a threefold-coordinated Ga atom with one dangling bond and three As neighbours, near the interface between HfO₂ and GaAs(110) (1.0 Å into the GaAs from interface 1, the upper (110) face of GaAs against HfO2, total charge +1, reaction: Ga-H + H on an anion → bare Ga + H2) was studied in r2SCAN + harmonic transition-state theory (remark: one path at one site in one model; only H's modes are counted; no tunnelling; not checked against measurements), where its kinetic isotope effect on the reverse rate, hydrogen over deuterium (at 125 °C) equals 2.5 and its kinetic isotope effect on the reverse rate, hydrogen over deuterium (at 400 °C) equals 2.2.
DB_In (back bonds to 2 P + 1 O) near the Al₂O₃/InP interface on the In-terminated (001) face of InP (0.4 Å into the InP from interface 2, the lower cation-terminated (001) face of InP against Al2O3, total charge +1, reaction: In-H + H in a bond of the channel → bare In + H2) was studied in r2SCAN + harmonic transition-state theory (remark: one path at one site in one model; the bonds that change differ from those named; only H's modes are counted; no tunnelling; not checked against measurements), where its kinetic isotope effect on the reverse rate, hydrogen over deuterium (at 125 °C) equals 4.3 and its kinetic isotope effect on the reverse rate, hydrogen over deuterium (at 400 °C) equals 2.7.
V_O near the m-HfO₂(001)/a-SiO₂ interface (0.5 Å into the monoclinic HfO2 from interface 2, total charge 0, reaction: the O vacancy + H2 → 2 H on its cations) was studied in r2SCAN + harmonic transition-state theory (remark: one path at one site in one model; only H's modes are counted, with one too many at the saddle; no tunnelling; not checked against measurements), where its kinetic isotope effect on the reverse rate, hydrogen over deuterium (at 125 °C) equals 0.5 and its kinetic isotope effect on the reverse rate, hydrogen over deuterium (at 400 °C) equals 0.6.
an Hf2=O• dangling bond near the a-HfO₂/1L MoS₂ interface (1.2 Å into the amorphous HfO2 from interface 1, total charge 0, reaction: O-H → bare O + H on a nearby anion) was studied in r2SCAN+rVV10 + harmonic transition-state theory (remark: one path at one site in one model; the products have a lower arrangement; only H's modes are counted; no tunnelling; not checked against measurements), where its kinetic isotope effect on the reverse rate, hydrogen over deuterium (at 125 °C) equals 3.8 and its kinetic isotope effect on the reverse rate, hydrogen over deuterium (at 400 °C) equals 2.4.
a Si DB backed by three Si atoms near the Si(001)/Si₂N₂O interface (1.0 Å into the Si from interface 2, total charge 0, reaction: Si• + H2O → Si-OH + H) was studied in r2SCAN + harmonic transition-state theory (remark: one path at one site in one model; the bonds that change differ from those named; the released atom ends up bonded, not free; only H's modes are counted; no tunnelling; not checked against measurements), where its kinetic isotope effect on the reverse rate, hydrogen over deuterium (at 125 °C) equals 2.6 and its kinetic isotope effect on the reverse rate, hydrogen over deuterium (at 400 °C) equals 1.9.
a Si dangling bond (backed by three O) near the interface of SiO2 on Si(001) (model 2) (2.6 Å into the amorphous SiO2 from interface 1, total charge +1, reaction: Si-H → bare Si + H on a nearby anion) was studied in r2SCAN + harmonic transition-state theory (remark: one path at one site in one model; the products have a lower arrangement; only H's modes are counted, with one too many at the saddle; no tunnelling; the same calculation in HSE06 missed its lab check), where its kinetic isotope effect on the reverse rate, hydrogen over deuterium (at 125 °C) equals 2.4 and its kinetic isotope effect on the reverse rate, hydrogen over deuterium (at 400 °C) equals 1.5.